Computed values

Crystal; Case; Functional; Result
monoclinic HfO2(-111) with hydroxyl coverages of 2.3 OH/nm² (terminal) and 2.3 OH/nm² (bridging); "reaction O-Hf(C5H5)(NMe2)2* + O3 → O-Hf(NMe2)2(C5H5O3)* (oxidant's insertion; following O-H* + HfCp(NMe2)3 → O-Hf(C5H5)(NMe2)2* + HNMe2; the grafted Hf is bonded to two O of the surface), 1.31 nm² cell"; r2SCAN+rVV10; "length of the new C-O bond in the product (shorter of two) 1.44 Å; length of the new C-O bond in the product (longer of two) 1.44 Å"
α-cristobalite SiO2(101) surface with a single-silanol density of 4.9 nm⁻²; "reaction O-InMe2* + O3 → O-InMe(CH2-OOOH)* (oxidant's insertion; following O-H* + InMe3 → O-InMe2* + CH4; the grafted In is bonded to one O and one OH of the surface), 1.63 nm² cell"; r2SCAN+rVV10; "length of the new C-O bond in the product 1.39 Å; length of the new H-O bond in the product 0.98 Å"
hydroxylated ZrO2(-111) in the monoclinic phase, with 4.5 bridging OH/nm²; reaction butanal → butanal* (bound by its C and its O), 1.33 nm² cell; r2SCAN+rVV10; "length of the new C-O bond in the product 1.58 Å; length of the new O-Zr bond in the product 2.17 Å"